Simulation summary

When the P(i) defect in Zn3MgSe4 (P-43m) (chemically ordered alloy, elemental reservoirs (Δμi = 0 for all species)) is calculated with rev-vdW-DF2 with HSE06 band edges (remark: a lower state may be missing; not checked against measurements), the energy of defect formation with the Fermi level at the gap centre is 2.79 eV and the favored charge state for the Fermi level at the gap center is 1 e.
When the Pt(In) defect in AlInP2 (P-4m2) (chemical potentials referenced to the elemental phases) is calculated with rev-vdW-DF2 with HSE06 band edges (remark: not checked against measurements), the energy of defect formation with the Fermi level at the gap centre is 1.35 eV and the favored charge state for the Fermi level at the gap center is 0.00 e.
We ran r2SCAN with HSE06 band edges on the Ta(Zr) defect in orthorhombic ZrPbO3 (chemical potentials referenced to the elemental phases) (remark: not checked against measurements) and found that its energy of defect formation with the Fermi level at the gap centre is 0.73 eV and its favored charge state for the Fermi level at the gap center is 1 e.
When Ta on Sb's site in BiSbTe3 (P2/m) (an ordered alloy, with the pure elements as reservoirs) is calculated with rev-vdW-DF2 with HSE06 band edges (remark: an unsure finite-size correction; not checked against measurements), the energy of defect formation with the Fermi level at the gap centre is 0.50 eV and the favored charge state for the Fermi level at the gap center is 2 e.
We ran hybrid DFT (HSE06) on La on Pb's site in galena (PbS) (Fm-3m) (with the pure elements as reservoirs) (remark: a hybrid suits this metal reservoir poorly; not checked against measurements) and found that its energy of defect formation with the Fermi level at the gap centre is -4.52 eV, its favored charge state for the Fermi level at the gap center is 1 e and its energy of formation for net charge +1 with the electron chemical potential at the VBM is -4.92 eV.
When the Gd(Mo) defect in 3R-MoS2 (chemical potentials referenced to the elemental phases) is calculated with r2SCAN+rVV10 with HSE06 band edges (remark: the guest's 4f shell is frozen; not checked against measurements), the energy of defect formation with the Fermi level at the gap centre is 0.64 eV and the favored charge state for the Fermi level at the gap center is -1 e.
We ran rev-vdW-DF2 with HSE06 band edges on the Re(Hf) defect in ZrHfO4 (P-1) (chemically ordered alloy, elemental reservoirs (Δμi = 0 for all species)) (remark: not checked against measurements) and found that its energy of defect formation with the Fermi level at the gap centre is 7.43 eV and its favored charge state for the Fermi level at the gap center is 1 e.
We ran hybrid DFT (HSE06) on the Ag(i) defect in tetragonal TiPbO3 (P4mm) (chemical potentials referenced to the elemental phases) (remark: a lower state may be missing; not checked against measurements) and found that its energy of defect formation with the Fermi level at the gap centre is 3.31 eV, its favored charge state for the Fermi level at the gap center is 1 e, its energy of formation for net charge +3 with the electron chemical potential at the VBM is 0.66 eV and its energy of formation for net charge +1 with the electron chemical potential at the VBM is 1.76 eV.
We ran rev-vdW-DF2 with HSE06 band edges on the Sr(Sb) defect in rhombohedral Sb2Te3 (R-3m) (chemical potentials referenced to the elemental phases) (remark: an unsure finite-size correction; not checked against measurements) and found that its energy of defect formation with the Fermi level at the gap centre is -2.88 eV and its favored charge state for the Fermi level at the gap center is -1 e.
We ran r2SCAN+rVV10 with HSE06 band edges on the Cl(Te) defect in CdTe (chemical potentials referenced to the elemental phases) (remark: not checked against measurements) and found that its energy of defect formation with the Fermi level at the gap centre is -0.66 eV and its favored charge state for the Fermi level at the gap center is 1 e.
We ran rev-vdW-DF2 with HSE06 band edges on Ti on Zn's site in MgZnSe2 (P-4m2) (an ordered alloy, with the pure elements as reservoirs) (remark: not checked against measurements) and found that its energy of defect formation with the Fermi level at the gap centre is 0.00 eV and its favored charge state for the Fermi level at the gap center is 1 e.
We ran r2SCAN with HSE06 band edges on the Nb(Ge) defect in tetragonal GeO2 (chemical potentials referenced to the elemental phases) (remark: not checked against measurements) and found that its energy of defect formation with the Fermi level at the gap centre is -3.18 eV and its favored charge state for the Fermi level at the gap center is 1 e.
When the Pb(Al) defect in Al7ScN8 (Cm) (ordered-alloy cell, site 2a, N coordination number 4, mean distance to these N atoms 1.91 Å, with elemental reference states as the atomic chemical potentials) is calculated with r2SCAN with HSE06 band edges (remark: not converged with the cell's size; not checked against measurements), the energy of defect formation with the Fermi level at the gap centre is 6.04 eV and the favored charge state for the Fermi level at the gap center is 1 e.
When the Cu(i) defect in HfSiO4 (I4_1/amd) (chemical potentials referenced to the elemental phases) is calculated with r2SCAN with HSE06 band edges (remark: a lower state may be missing; not checked against measurements), the energy of defect formation with the Fermi level at the gap centre is 3.43 eV and the favored charge state for the Fermi level at the gap center is 1 e.
When the Gd(Zn) defect in ZnMgO2 (Pmc2_1) (chemically ordered alloy, elemental reservoirs (Δμi = 0 for all species)) is calculated with hybrid DFT (HSE06) (remark: the guest's 4f shell is frozen; not checked against measurements), the energy of defect formation with the Fermi level at the gap centre is -4.15 eV, the favored charge state for the Fermi level at the gap center is 1 e and the energy of formation for net charge +1 with the electron chemical potential at the VBM is -6.09 eV.
We ran r2SCAN with HSE06 band edges on interstitial Pd in ferroelectric LiTaO3 (R3c) (with the pure elements as reservoirs) (remark: a lower state may be missing; the guest may have taken a host atom's site; not checked against measurements) and found that its energy of defect formation with the Fermi level at the gap centre is 2.47 eV and its favored charge state for the Fermi level at the gap center is 2 e.
We ran r2SCAN with HSE06 band edges on an Er atom occupying a Pb lattice site in lead zirconate titanate 50/50 (Pb₂ZrTiO₆) (R3m, No. 160) (substitutional 3a site bonded to 9 O, mean bond length at the site 2.77 Å, atoms exchanged with the pure elemental phases) (remark: the guest's 4f shell is frozen; not checked against measurements) and found that its energy of defect formation with the Fermi level at the gap centre is -5.31 eV and its favored charge state for the Fermi level at the gap center is 1 e.
When S on Sb's site in Al8SbAs7 (F-43m) (an ordered alloy, with the pure elements as reservoirs) is calculated with r2SCAN with HSE06 band edges (remark: not checked against measurements), the energy of defect formation with the Fermi level at the gap centre is -1.73 eV and the favored charge state for the Fermi level at the gap center is 1 e.
When the Cd(Y) defect in yttrium aluminum garnet (Al5Y3O12) (chemical potentials referenced to the elemental phases) is calculated with rev-vdW-DF2 with HSE06 band edges (remark: not checked against measurements), the energy of defect formation with the Fermi level at the gap centre is 6.88 eV and the favored charge state for the Fermi level at the gap center is -1 e.
We ran rev-vdW-DF2 with HSE06 band edges on Ba on Ga's site in luzonite Ga3AlAs4 (P-43m) (an ordered alloy, with the pure elements as reservoirs) (remark: not converged with the cell's size; not checked against measurements) and found that its energy of defect formation with the Fermi level at the gap centre is 1.42 eV and its favored charge state for the Fermi level at the gap center is -1 e.
When the Se(N) defect in c-BN (chemical potentials referenced to the elemental phases) is calculated with rev-vdW-DF2 with HSE06 band edges (remark: not converged with the cell's size; not checked against measurements), the energy of defect formation with the Fermi level at the gap centre is 9.36 eV and the favored charge state for the Fermi level at the gap center is 1 e.
When vanadium (V, which isn't a vacancy) on Mg's site in MgAl2O4 spinel (Fd-3m) (with the pure elements as reservoirs) is calculated with hybrid DFT (HSE06) (remark: a hybrid suits this metal reservoir poorly; not checked against measurements), the energy of defect formation with the Fermi level at the gap centre is 0.66 eV, the favored charge state for the Fermi level at the gap center is 1 e, the energy of formation for net charge +3 with the electron chemical potential at the VBM is -6.49 eV, the energy of formation for net charge +2 with the electron chemical potential at the VBM is -5.06 eV, the energy of formation for net charge +1 with the electron chemical potential at the VBM is -2.93 eV and the energy of formation for net charge 0 with the electron chemical potential at the VBM is 2.15 eV.
When the Cr(i) defect in γ-InSe (chemical potentials referenced to the elemental phases) is calculated with r2SCAN+rVV10 with HSE06 band edges (remark: a lower state may be missing; not checked against measurements), the energy of defect formation with the Fermi level at the gap centre is 0.89 eV and the favored charge state for the Fermi level at the gap center is 1 e.
When the Cr(i) defect in rhombohedral YOF (chemical potentials referenced to the elemental phases) is calculated with r2SCAN with HSE06 band edges (remark: a lower state may be missing; not checked against measurements), the energy of defect formation with the Fermi level at the gap centre is 3.02 eV and the favored charge state for the Fermi level at the gap center is 2 e.